Simulation summary

| crystal | symmetry | system | experiment | method | remark | bulk modulus [GPa] |
|---|---|---|---|---|---|---|
| Ag<sub>2</sub>MnV<sub>3</sub>O<sub>8</sub> | R3m | - | - | SevenNet-0 (machine-learned potential) | not the ground state | 69 |
| Ga3AlIn2N6 | P31m | - | - | PET-OMat-S+D3(BJ) (machine-learned potential) | - | 159 |
| Ga<sub>4</sub>P<sub>2</sub>AsSb | Pm | in the In<sub>4</sub>P<sub>2</sub>AsSb lattice | - | PBE | - | 16 |
| Cd<sub>7</sub>SSe<sub>2</sub>Te<sub>4</sub> | Cm | - | - | SevenNet-0 (machine-learned potential) | - | 36 |
| CsLaCl<sub>4</sub> | R-3m | - | - | SevenNet-l3i5 (machine-learned potential) | - | 19 |
| TaAlAs | C2 | - | - | PET-OMat-S (machine-learned potential) | - | 137 |
| Pb<sub>3</sub>SnTi<sub>2</sub>O<sub>9</sub> | P4mm | - | - | MACE-MPA-0 (machine-learned potential) | - | 69 |
| Ru<sub>3</sub>NiGeSi<sub>3</sub> | Pm | - | - | PET-OMat-S (machine-learned potential) | - | 192 |
| Se | P3<sub>1</sub>21 | - | Se (hexagonal, P3121): bulk modulus 7.9 GPa (piston displacement) | RPBE+D3 | doubtful: it relaxed to a cell whose proportions differ from the given one's by over 8% | 15 |
| WSSe | P-3m1 | - | - | optB88-vdW | - | 53 |
| Ga4PN2Sb | I-42m | - | - | PET-OMAD-S (machine-learned potential) | - | 98 |
| Zn<sub>6</sub>S<sub>3</sub>Se<sub>2</sub>Te | P3m1 | - | - | Stillinger-Weber (force field) | - | 94 |
| FePtNi<sub>2</sub> | Pmma | - | - | EAM (force field) | - | 182 |
| CsCl-type CoAl | - | in the CoFe lattice | unstrained CoAl (CsCl type, Pm-3m): bulk modulus 162 GPa | CHGNet 0.3.0 (machine-learned potential) | - | 192 |
| wurtzite InP | P63mc | - | InP (F-43m): bulk modulus 72.5 GPa | r2SCAN | - | 68 |
| rock-salt GaN | - | - | bulk modulus 208 GPa (rock salt, high-pressure phase, bulk sample, high-pressure X-ray diffraction) | PBEsol | - | 232 |